{"formula": "SnSb₂Te₄", "case": "sheet", "xc": "hybrid DFT (HSE06)", "remark": "doubtful: the step to a band edge, which was taken from another method's bands, may not hold here", "ionisation energy [eV]": 4.90}